First-principles data

| crystal | symmetry | functional | result |
|---|---|---|---|
| CoZr4Se8 | C2/m, No. 12 | DFT (PBEsol) | net magnetic moment μ 0.1 μB/atom |
| Fe3TiHfSb2 | R3m, No. 160 | MACE-MPA-0 (machine-learned potential) | E_form -0.3 eV atom⁻¹ |